Crystal	Space group	System	Theory	Remark	Result	lab value
TaFe2B4	Immm	-	r2SCAN meta-GGA	-	ΔE_f -0.45 eV per atom	-
Zn2MnO3	Cm	-	r²SCAN+U	-	compression modulus 138 GPa	-
CrGe	P213	(210) surface	r2SCAN meta-GGA	-	WF 4.54 eV	-
triclinic Li₂FeV(P₂O₇)₂	#1	-	r²SCAN+U	-	ΔE_f -2.49 eV per atom	-
U2TiC2	P2/c	-	r2SCAN meta-GGA	-	mass density 13.04 g/cm3; energy above the lowest-energy combination of other phases 59 meV/atom; cohesion energy 6.65 eV per atom; DOS at the Fermi level 0.89 per eV per atom	-
TaW2N5	Pca21	-	r2SCAN meta-GGA	-	volume per atom 11.2 A^3/atom	-
orthorhombic NiIn₃O₆	#73	-	r²SCAN+U	-	maximum local magnetic moment 1.13 Bohr magnetons; saturation magnetisation μ_0M_s 0.10 T; FM stabilisation energy against the most favourable competing order 4 meV per magnetic atom	-
orthorhombic GeSe₃S	#33	-	r²SCAN+rVV10	-	total magnetic moment per atom 0.00 μB per atom	-
hexagonal Mn₅FeGe₃	#193	-	r2SCAN meta-GGA	-	ΔE_f -0.10 eV per atom	-
tetragonal Y₂AgCuO₄	#139	-	r2SCAN meta-GGA	-	mass density 6.09 g/cm3; energy above the lowest-energy combination of other phases 359 meV/atom; cohesion energy 5.55 eV per atom	-
monoclinic Li₂FeO₃	#12	-	r²SCANh	-	total magnetic moment per atom 0.00 μB per atom	-
rock-salt scandium arsenide	-	-	r²SCAN+rVV10	-	shear modulus G 63 GPa; elastic modulus (E) 154 GPa	-
tetragonal Ca₂TiVN₄	#99	-	PBEsol+DMFT at 600 K with a fixed double counting, paramagnetic	-	DMFT-calculated electronic gap of the paramagnet 0.0 eV; ratio of the DMFT effective mass to the band mass 3.08; γ per formula unit (DMFT) 26.4 mJ/(mol K²); largest instantaneous local magnetic moment along one axis from DMFT 1.70 Bohr magnetons; largest long-lived local moment of the paramagnet along a single axis from dynamical mean-field theory 0.78 Bohr magnetons	-
Mg2NbN3	P21/c	-	r²SCAN, harmonic	-	lowest Γ-point optical phonon frequency (r2SCAN, negative if imaginary) 97 cm^-1; highest q = 0 phonon frequency from the analytic part of the r2SCAN dynamical matrix 758 cm^-1; r2SCAN minimum phonon frequency ω_min over cell-doubling modes (< 0 if imaginary) 66 cm^-1; frequency of the leading phonon instability in r²SCAN (negative, 0 if no mode is unstable) 0 cm^-1; upper limit of the r2SCAN phonon spectrum 786 cm^-1; centre of gravity of the r²SCAN vibrational density of states 397 cm^-1	-
tetragonal Au₆AlSi	#121	-	r2SCAN meta-GGA	-	total magnetic moment per atom 0.00 μB per atom	-
hexagonal LaNiSb	#194	-	r2SCAN meta-GGA	-	mass density 7.42 g/cm3; energy above the lowest-energy combination of other phases 55 meV/atom; cohesion energy 4.68 eV per atom; DOS at the Fermi level 0.34 per eV per atom	-
simple hexagonal tin	-	-	r²SCAN+rVV10	-	total magnetic moment per atom 0.00 μB per atom	-
tetragonal K₂SrTc₂O₅F₂	#139	-	r2SCAN meta-GGA	-	volume per atom 13.8 A^3/atom	-
tetragonal FeZrO₄	#123	-	r²SCAN+U	-	mass density 5.63 g/cm3; energy above the lowest-energy combination of other phases 328 meV/atom; DOS at the Fermi level 0.62 per eV per atom	-
tetragonal Y₄InN₅	#87	-	AFQMC on the volume (with the RPA's size correction)	-	V_0 (AFQMC) 14.21 A^3/atom; relative AFQMC correction to the equilibrium volume -0.6 %; bulk modulus from auxiliary-field quantum Monte Carlo 174 GPa	-
Li2GeIrO6	R3	-	r2SCAN meta-GGA	the magnetic order is undecided	maximum local magnetic moment 1.01 Bohr magnetons; saturation magnetisation μ_0M_s 0.00 T	-
trigonal Ca₉SiSb₂N₂	#164	wavelength: 589	HSE06 hybrid DFT	-	HSE06 refractive index at 589 nm 3.39; double refraction at 589 nm calculated from HSE06 hybrid-functional bands 0.120	-
monoclinic Y₄MnN₅	#12	-	r2SCAN meta-GGA	-	theoretical energy gap 0.07 eV	-
α-manganese bismuth	-	-	r2SCAN meta-GGA	-	ΔE_f -0.04 eV per atom	formation enthalpy = -20.1 kJ/mol, or -0.104 eV/atom (NiAs type, 298 K)